r2SCAN+rVV10 gives CH4FrN3 (space group No. 62) a 2p-projected electron count per C site in the occupied bands of 1.8, a barycentre of the filled part of the C 2p band referenced to the valence band edge Ev of -5.65 eV, a 2p-projected electron count per N site in the occupied bands of 4.2, a barycentre of the filled part of the N 2p band referenced to the valence band edge Ev of -3.69 eV, a 1s-projected electron count per H site in the occupied bands of 0.5 and a barycentre of the filled part of the H 1s band referenced to the valence band edge Ev of -7.38 eV. r²SCAN gives Hf2MgO5 (space group No. 63) an effective mass of electrons of 0.65 m₀. r²SCAN gives Sc2InGa2 (space group P4/mbm) a second-order elastic constant C11 of 151 GPa, a second-order elastic constant C12 of 53.4 GPa, a second-order elastic constant C13 of 55.3 GPa, a second-order elastic constant C33 of 127 GPa, a second-order elastic constant C44 of 71.5 GPa and a second-order elastic constant C66 of 48.5 GPa. r²SCAN gives ScCu2Si (space group Cmcm) a bulk modulus B of 127 GPa. HSE predicts that PdFeHf2Sb2 (space group No. 122) has a calculated lowest direct bandgap of 1.45 eV, a calculated fundamental gap including spin–orbit effects of 1.20 eV and a calculated minimum direct band gap with spin-orbit coupling of 1.44 eV. r2SCAN+rVV10 gives SnCdCu2Te3Se (space group No. 8) a tin electric field gradient (Vzz) of 2.47 ×10²¹ V/m², a quadrupole asymmetry parameter for tin of 0.23, a selenium electric field gradient (Vzz) of 22.0 ×10²¹ V/m² and a quadrupole asymmetry parameter for selenium of 0.26. r²SCAN predicts that Co6YSi4 (space group No. 187) has a maximum spin moment within an atomic sphere of 0.66 μ_B. r2SCAN+rVV10 predicts that La4SrP5 (space group No. 71) has a spectral position of the reflectivity minimum of 440 nm and a reflectivity at the dip of 26 %. r²SCAN gives Yb2Na4GeP4 (space group No. 9) a germanium electric field gradient (Vzz) of -3.40 ×10²¹ V/m², a quadrupole asymmetry parameter for germanium of 0.83, a magnitude of the Ge quadrupole coupling constant of 16.1 MHz and a highest nuclear quadrupole resonance frequency of germanium of 2.52 MHz. r²SCAN predicts that SnY2La (space group No. 123) has an ε2^inter(3 eV) of 9.4 and an ε2^inter(5 eV) of 8.6. r²SCAN predicts that La2RhAl (space group Amm2) has an atomic volume of 26.2 Å3/atom. r²SCAN predicts that AlZn2Ag (space group No. 47) has an intensity reflection coefficient at 450 nm of 71 %, an intensity reflection coefficient at 550 nm of 80 %, an intensity reflection coefficient at 633 nm of 80 % and an intensity reflection coefficient at 650 nm of 80 %. r2SCAN+rVV10 predicts that ScDySb (space group No. 129) has a plasma energy ħω_p of 2.98 eV, a square root of the mean-square Fermi velocity of 3.69 ×10⁵ m/s, a ρ0λ product of 21.3 ×10⁻¹⁶ Ω m², a min. plasma freq. of 1.69 eV, a ħω_p (max) of 3.45 eV and a product of bulk resistivity and mean free path (ρ0λ) along the optimal axis of 16.1 ×10⁻¹⁶ Ω m². r²SCAN gives TiVCo (space group Amm2) a Ti-3d N(EF) per eV per Ti atom of 0.76, a V-3d N(EF) per eV per V atom of 0.72 and a Co-3d N(EF) per eV per Co atom of 0.64. r2SCAN+rVV10 shifted to the HSE06 gap gives KNaTcBr6 (space group P-31c) a RI (long-wavelength limit) of 1.95, a high-frequency dielectric constant of 3.80, a refractive index at 589 nm of 2.07, an optical anisotropy Δn in the long-wavelength limit of 0.010, a birefringence (λ = 589 nm) of 0.019 and an Abbe coefficient of 8.3. r²SCAN gives Ga3ZnIr4La2 (space group No. 115) a plasma energy ħω_p of 3.40 eV, a square root of the mean-square Fermi velocity of 4.65 ×10⁵ m/s, a ρ0λ product of 20.3 ×10⁻¹⁶ Ω m², a min. plasma freq. of 2.86 eV, a ħω_p (max) of 3.65 eV and a product of bulk resistivity and mean free path (ρ0λ) along the optimal axis of 17.5 ×10⁻¹⁶ Ω m². r²SCAN predicts that CuPd2Y4 (space group No. 166) has an average net Bader charge per Y atom of 1.52 e, an average net Bader charge per Pd atom of -2.36 e and an average net Bader charge per Cu atom of -1.36 e. r²SCAN predicts that TlGd2 (space group No. 194) has an average net Bader charge per Gd atom of 1.00 e and an average net Bader charge per Tl atom of -2.01 e. r2SCAN+rVV10 gives AgYBaTeSe2 (space group No. 63) (remark: elastically unstable) a ρ_calc of 5.88 g cm⁻³. r²SCAN predicts that MgIrIn4 (space group Pmma) has a worst-axis ρ0λ of 28.6 ×10⁻¹⁶ Ω m². r²SCAN gives Gd3Ni6Si2 (space group Im-3m) a 5d-projected electron count per Gd site in the occupied bands of 2.4, an occupied Gd 5d band centre relative to EF of -2.58 eV, a 4f-projected electron count per Gd site in the occupied bands of 7.1, an occupied Gd 4f band centre relative to EF of -4.79 eV, a 3d-projected electron count per Ni site in the occupied bands of 8.9 and an occupied Ni 3d band centre relative to EF of -2.10 eV. r2SCAN shifted to the HSE06 gap gives RaHgF4 (space group C2/c) a photon energy at which the direct absorption coefficient reaches 1 μm⁻¹ of 5.21 eV, a calculated onset–gap separation (E_onset − E_gap) of 0.85 eV, a photon energy at which the direct absorption coefficient reaches 10 μm⁻¹ of 5.97 eV, a direct optical absorption coefficient α at λ = 589 nm of 0.00 per μm and a η_max of an ideal 0.5 μm thick solar cell (direct transitions only) of 0.0 %. r2SCAN+U shifted to the HSE06 gap gives Fe8MnZn3O16 (space group No. 115) a refractive index perpendicular to the c axis at 589 nm of 2.35 and a refractive index at 589 nm for light polarized along c of 2.37. HSE gives GaRb3O3 (space group No. 12) a calculated electronic band gap of 4.09 eV. HSE predicts that C10H14Cl2N2O2Pd (space group No. 2) has a calculated lowest direct bandgap of 4.04 eV and a calculated fundamental gap including spin–orbit effects of 3.96 eV. HSE gives Y2HoRb3Te6 (space group No. 12) (remark: 4f levels left out) a calculated lowest direct bandgap of 2.66 eV, a calculated fundamental gap including spin–orbit effects of 1.70 eV and a calculated minimum direct band gap with spin-orbit coupling of 2.54 eV. r2SCAN+rVV10 gives AlY4Se3 (space group No. 65) an atomic volume of 24.6 Å3/atom. r2SCAN+U gives K3UBr6 (space group P21/c) an on-site magnetic moment m_U of 2.78 μ_B. r²SCAN predicts that Ag3Sn (space group Pmm2) has an ε2^inter(3 eV) of 8.2 and an ε2^inter(5 eV) of 4.1. r²SCAN gives IrZnIn4 (space group I4/mcm) an average net Bader charge per Ir atom of -1.34 e, an average net Bader charge per Zn atom of 0.21 e and an average net Bader charge per In atom of 0.28 e. r2SCAN+rVV10 predicts that UNa3Se4 (space group No. 65) has an enthalpy of formation of -1.40 eV/atom. r2SCAN+rVV10 predicts that Pt2IrLa6Br3 (space group No. 12) has an absorption cross section per unit volume of a small sphere in water from 400 to 700 nm of 18 μm²/μm³ and an absorption cross section per unit volume of a small sphere in water from 700 to 1350 nm of 9.4 μm²/μm³.